First-principles data

BN in F-43m, Ir on B's site
functional: r²SCAN with HSE06 band edges
remark: spin-orbit coupling matters here, and is left out; less sure for a partly filled d or f shell; an unsure finite-size correction; the host's gap may be too narrow
(+2/+1) level relative to the valence band maximum: 1.82 eV
(+2/+1) level's depth below the conduction band minimum: 3.97 eV

bare anatase-phase TiO₂ (101) substrate, surface Ti atom (bonded to 5 O, and to F of the adsorbate; 0.4 Å below the adsorbate-free surface's top heavy atom; one of 2 alike) beside reacted XeF2 (split into Xe (with no bond to the surface) and 2 × F (on Ti)), areal coverage of 0.86 per square nanometer
functional: r²SCAN on r²SCAN+rVV10 geometries
remark: other products may be lower
Bader charge on Ti in the ground state: 2.35 e
peak-to-peak variation of the initial-state titanium 2p3/2 shift among like atoms: 0.22 eV

cubic yttrium oxide in Ia3̄, titanium substitutional on yttrium (Ti_Y), charge 0, spin 1/2, on the Y site with 6 O at a mean 2.28 Å, about S6 symmetry, nucleus: Y with 6 O at 2.25 to 2.32 Å, 3.46 Å from the atom with the most spin, mean of 6 alike
functional: r²SCAN on HSE06 geometries
remark: hardly checked against measurements for such a metal; the isotropic part lacks core polarization
⁸⁹Y isotropic hyperfine coupling constant: -1.47 MHz
anisotropic ⁸⁹Y hyperfine parameter b (A∥ = a + 2b): -0.08 MHz

bare TiN(100) surface, surface Ti atom (bonded to 5 N, and to O of the adsorbate; level with the adsorbate-free surface's top heavy atom; one of 2 alike) beside reacted BuPO3H2 (split into C4H10O3P (on Ti) and H (on Ti)), areal coverage of 0.56 per square nanometer
functional: RPBE ΔSCF on r²SCAN+rVV10 geometries
remark: its lab check passed, but had no case like this; other products may be lower
Ti 2p3/2 binding energy shift relative to the substrate peak: 0.46 eV